compound	space group	case	measured	functional	remark	result
ordered In0.5Al0.5Sb	P-4m2	-	-	GGA-PBEsol	-	direction-averaged hole mass m_h (harmonic mean) 0.080 m_0
Pb2SnTiO6	P4/mmm	-	-	revPBE	-	CBM effective mass 0.30 m_0
IrCuAl2	P3m1	-	-	GGA-PBEsol	-	minimum optical phonon frequency ω_min at the Γ point (imaginary modes negative) 75.50 1/cm
ordered Mg0.5Zn0.5O	R3m	pressure: 6 GPa	-	GGA-PBEsol	-	lattice parameter a 3.188 Å; cell length c 31.07 Å; theoretical density 4.433 g/cc; mean NN distance 1.945 Å; shortest O nearest-neighbour distance 1.938 Å; longest O–X distance (X = first-shell neighbor) 1.955 Å
Ga2SeS	P3m1	P3m1 order with 0% unlike pairs	-	r²SCAN	-	calculated bandgap energy 1.59 eV
ordered In0.25Ga0.75P0.75As0.25	P3m1	-	-	PET-OMAD-S (machine-learned potential)	-	compression modulus 69 GPa
RuCoNi2	F-43m	on the lattice of MnCoNi2	-	AM05	-	DOS near E_F (about ±0.2 eV) 1.801 states/eV per atom; average band velocity magnitude at E_F 1.476 10⁵ m/s; spin polarization P close to the Fermi level 6.71 %; highest spin magnetic moment among all atomic sites 1.511 μ_B
CdZnAsCl	P3m1	-	-	optB88-vdW	-	volume 27.3 A^3/atom
WTaNbC3	P3m1	-	-	MACE-MPA-0 (machine-learned potential)	-	minimum optical phonon frequency ω_min at the Γ point (imaginary modes negative) -28.48 1/cm
Cd2ZnSTe2	P3m1	-	-	HSEsol	-	calculated minimum direct energy gap 0.610 eV
HfZr	P-6m2	-1% biaxial strain in the (0001) plane	-	DFT-LDA	without LO-TO splitting	maximum zone-center phonon frequency (no LO-TO splitting) 149 1/cm
AgIn4	I4/mmm	-	-	GGA-PBEsol	-	DOS near E_F (about ±0.2 eV) 0.397 states/eV per atom
ordered Ge0.25Si0.75O2	Immm	-	-	PBE0@PBE	-	calculated minimum direct energy gap 6.666 eV
gamma′-Ni3Al	-	-	saturation moment per atom = 0.0575 μB (L12)	r²SCAN	-	magnetization M 0.22 μB/atom
ordered Hf0.5Zr0.5TaSi2	Pmm2	-1% isotropic strain within the (001) plane	-	r²SCAN	-	longest Si–X distance (X = first-shell neighbor) 3.076 Å; lattice strain Δd/d_0 of the (001) planes 1.620 %
Pd5AlI2	-	ultrathin sheet, in-plane uniaxial ε = +1.5%, ⊥ shortest lattice translation, other dimensions kept constant	-	GGA-PBEsol	without LO-TO splitting	maximum zone-center phonon frequency (no LO-TO splitting) 266 1/cm